Computed values

harmonic transition-state theory on r²SCAN+rVV10//rev-vdW-DF2 predicts that the reaction BHF2* → BHF* + F* on Mo(321) (remark: the same calculation in rev-vdW-DF2 missed its lab check on barriers) has a log10 of the forward rate constant in s⁻¹ (200 °C) of 11.9, a log10 of the forward rate constant in s⁻¹ (300 °C) of 12.1, a log10 of the forward rate constant in s⁻¹ (400 °C) of 12.2, a log10 of the backward rate constant in s⁻¹ (300 °C, per site at unit coverages) of 1.7 and a log10 of the reaction probability per collision from the gas (300 °C) of 0.0.
harmonic transition-state theory on r²SCAN+rVV10//rev-vdW-DF2 predicts that splitting of CCHCHCCHC* into co-products CCHCHC* and CHC* on the (0001) face of ruthenium (remark: the same calculation in rev-vdW-DF2 missed its lab check on barriers) has a log10 of the forward rate constant in s⁻¹ (200 °C) of 2.2, a log10 of the forward rate constant in s⁻¹ (300 °C) of 4.2, a log10 of the forward rate constant in s⁻¹ (400 °C) of 5.6 and a log10 of the backward rate constant in s⁻¹ (300 °C, per site at unit coverages) of 2.2.